| formula | case | method | remark | result |
|---|---|---|---|---|
| antipolar o-Hf0.5Zr0.5O2 (011) film (Pbca, freestanding, 12 cation layers thick) | indices based on a 10.0 × 5.2 × 5.1 Å unit cell, layered Hf/Zr ordering, bare surfaces | r2SCAN+rVV10 | not checked against measurements | surface energy per unit area (mean of both faces) 2.07 J m-2; E − E(bulk monoclinic P21/c) 413.9 meV per cation; bulk energy of the parent phase with respect to monoclinic P21/c bulk 21.6 meV per cation; absolute value of the vacuum-level discontinuity across the film 0.13 eV |
| a free-standing (010) film of 6 cation layers cut from polar orthorhombic (Pca21) HfO2 | polar axis c, bare | LDA on r2SCAN+rVV10 geometries | not checked against measurements; it may have no barrier to the lower form; only metastable | surface energy per unit area (mean of both faces) 2.13 J m-2; E − E(bulk monoclinic P21/c) 632.1 meV per cation; absolute value of the vacuum-level discontinuity across the film 0.00 eV |
| antipolar o-ZrO2 (001) film (Pbca, freestanding, 6 cation layers thick) | +1.5% biaxially strained bare slab, indexed to a 10.1 × 5.3 × 5.1 Å cell | one-shot HSE06 on r2SCAN+rVV10 orbitals and geometries | not checked against measurements; it may have no barrier to the lower form; only metastable | surface energy per unit area (mean of both faces, relative to the equally strained crystal) 1.53 J m-2; energy difference ΔE relative to the undeformed monoclinic (P21/c) bulk crystal 517.0 meV per cation |